Calculated properties

With DFT (r2SCAN), we obtain for BaMgY2O5 (space group Immm, No. 71) (remark: doubtful) a hole mass (harmonic mean over directions) of 1.474 m_e.

Calculations on the (1 1 0) face of ordered Sn0.4Si0.2Ge0.4 (space group C2/m, No. 12) (9.7 Å thin film) with DFT (PBEsol) yield a work function of 4.27 eV.

Calculations on the (1 1 1) face of Y6In2C (space group Fm-3m, No. 225) (11.2 Å thin film) with optB88-vdW yield a density of states within about 0.2 eV of the Fermi level of 0.757 states/eV per atom.

Calculations on the (1 0 0) face of AgPb2ClBr4 (space group C2/m, No. 12) (5.9 Å thin film) with MS1 yield an ionization potential of 5.85 eV.

Calculations on the Hf_V defect in VW2B2 (space group P4/mbm, No. 127) (1-in-6 replacement) with DFT (PBEsol) yield a substitution energy of 1.36 eV.

With HSE03, we obtain for the (11-20) face of ZrTa2WC4 (space group R3m, No. 160) (6.3 Å thin film) a density of states within about 0.2 eV of the Fermi level of 0.346 states/eV per atom.

Calculations on MgLa2Al (space group P4/mmm, No. 123) with r²SCAN+D3(BJ)-ATM yield a density of states within about 0.2 eV of the Fermi level of 0.837 states/eV per atom and a mean Fermi velocity of 2.706 10⁵ m/s.

With DFT (r2SCAN), we obtain for BaSrCoWO6 (space group F-43m, No. 216) (remark: not the ground state; doubtful: the run may have ended in a false, metastable or unconverged electronic or spin state) a density of states within about 0.4 eV of the Fermi level of 0.331 states/eV per atom and a spin polarisation near the Fermi level of -99.90 %.